First-principles data

amorphous HfO2 with 6.7 OH per nm², then modified (OH replaced by Cl: 6.7 per nm²), recoil ejection of HfCl4 from the surface, kick along the outward normal to the group HfCl4 as a whole with ligands that it shared with its neighbours, which has 2 Hf-O and 4 Cl-Hf bonds to the surface and whose Hf lies 2.37 Å below the highest atom, 1.19 nm² cell at 0 K; r²SCAN (remark: a learned potential made the glass); mean length of its Hf-O bonds to the surface (before the kick): 1.97 Å; mean length of its Cl-Hf bonds to the surface (before the kick): 2.63 Å; mean Hf-Cl bond length within the group (before the kick): 2.54 Å; total Bader charge of the group (before the kick): -0.12 e; Bader charge of the kicked Hf (before the kick): 2.48 e; mean Bader charge of the Hf bonded to it (before the kick): 2.54 e